Calculated properties

B6O (space group R-3m), -2% biaxial strain in the (0001) plane by PBEsol → (0001) out-of-plane strain 0.498 %
alpha-rhombohedral B, -3% biaxial strain in the (0001) plane by PBEsol → (0001) out-of-plane strain 0.507 %
rhombohedral Al4C3, -0.8% biaxial strain in the (0001) plane by PBEsol → (0001) out-of-plane strain 0.238 %
rhombohedral B2Mo, +1.5% biaxial strain in the (0001) plane by PBEsol → (0001) out-of-plane strain -0.742 %
MAX-phase AlNTi2, -0.5% biaxial strain in the (0001) plane by PBEsol → (0001) out-of-plane strain 0.312 %
hcp Mg (space group P6_3/mmc, No. 194), -1.5% biaxial strain in the (0001) plane by PBEsol → (0001) out-of-plane strain 2.263 %
AuGeSc (space group P6_3mc, No. 186), -1% biaxial strain in the (0001) plane by PBEsol → (0001) out-of-plane strain 0.802 %
C2SiZr (space group P3m1, No. 156), -4.5% biaxial strain in the (0001) plane by r²SCAN → (0001) out-of-plane strain 3.937 %